According to r²SCAN, the Nb-Cu compound NbCu2 in No. 191 (spin-restricted) has a calculated band gap of 0.00 eV.

At the DD-RSH-CAM with spin-orbit coupling level, SrLaZrTaO4N2 in No. 4 shows a calculated band gap of 3.45 eV.

At the r²SCAN level, the Y-Pd-Ga compound YPdGa6 in No. 123 shows a calculated band gap of 0.00 eV.

According to HSE06, ZnIn2SiN4 in No. 7 has a calculated band gap of 2.23 eV.

At the r²SCAN level, chalcopyrite CdGeP2 shows a calculated band gap of 1.25 eV. In experiments on it, the band gap is 1.72 eV (chalcopyrite).

At the HSE06 level, CsZnSF in No. 63 shows a calculated band gap of 3.46 eV.

At the DD-r2SCANH with spin-orbit coupling level, the zinc beryllium sulfide ZnBeS2 in No. 122 shows a calculated band gap of 4.68 eV.

At the HSE06 level, Ca3(BO3)2 in No. 58 shows a calculated band gap of 6.20 eV.